Simulation summary

- amorphous Si0.66Al0.24Ca0.1O0.98N0.53: r2SCAN+rVV10 (remark: a learned potential made the glass) mass density 2.767 g/cm^3, Young's modulus 127 GPa, mean cation coordination number 4.30, average nearest-neighbor bond length 1.830 Å, energy of formation from the elements -2.34 eV/atom
- amorphous Ga15Ge34As11S40 (at.%): r2SCAN+D3 (remark: a learned potential made the glass) form. energy -0.241 eV/atom